AlSb
functional: r2SCAN+rVV10, Reuss's bound at 300 K
bulk modulus (Reuss bound) at 300 K calculated with r²SCAN: 56.3 GPa
expt.: bulk modulus 59.2 GPa (298 K, adiabatic)

Cr5Ga in Cmmm
functional: r²SCAN
atomic volume: 13.3 Å³/atom

tetragonal As2Ni4Y in P42/mnm
functional: r²SCAN
atomic volume: 13.9 Å³/atom

beta-Cs2O4S
functional: r²SCAN
ρ_calc: 4.23 g cm⁻³
energy relative to competing phases: -209 meV per atom
crystal binding energy relative to isolated atoms: 4.28 eV atom⁻¹
expt.: density 4.246 g/cm³ (293 K)

monoclinic NNi2Zr6 in C2/m
functional: r²SCAN
elastic shear modulus: 54 GPa
Young's modulus E: 142 GPa

rhombohedral AgI3V in R-3
functional: r²SCAN
calculated energy gap: 2.05 eV

tetragonal Hf3Te2 in I4/mmm
functional: r2SCAN+rVV10
ρ_calc: 10.60 g cm⁻³
energy relative to competing phases: -31 meV per atom
crystal binding energy relative to isolated atoms: 5.72 eV atom⁻¹
DOS at the Fermi level: 0.38 per eV per atom

MgPdTe in F-43m
functional: the RPA on a second structure type (on r2SCAN's orbitals)
RPA total energy of the ZrBeSi-type polymorph relative to this structure: 288 meV per atom
abs(ΔE_RPA) vs. the ZrBeSi-type phase: 288 meV per atom

monoclinic NaPS4Sr in P21/m
functional: derived from diffusion Monte Carlo on cohesion (with LDA's fixed nodes) and from the RPA on formation and cohesion (on r2SCAN's orbitals)
RPA underestimate of E_coh: 0.10 eV atom⁻¹

trirutile-type F6Li2Mo in P42/mnm
functional: r2SCAN+U
remark: the magnetic order is undecided
maximum on-site magnetic moment: 1.11 μB
net magnetization: 0.23 T
E(lowest non-FM order) − E(FM): 0.0 meV per magnetic atom

orthorhombic As3InRh4 in Imm2
functional: r²SCAN
net spin moment: 0.00 Bohr magnetons per atom

Na2Mo3Te3O16 in C2
functional: r²SCAN
elastic shear modulus: 21 GPa
Young's modulus E: 52 GPa

tetragonal AlAsO4 in I-4
functional: AFQMC on cohesion (against r2SCAN)
AFQMC correction to the cohesive energy: 0.04 eV atom⁻¹

triclinic Br3Cl in P-1
functional: rev-vdW-DF2
formation energy: -0.05 eV atom⁻¹

Na2Pb2Ge2O7 in P-3
functional: r²SCAN
B0: 49 GPa

(11-20) α-GeTe surface
functional: r2SCAN+rVV10
surface formation energy: 0.47 J/m²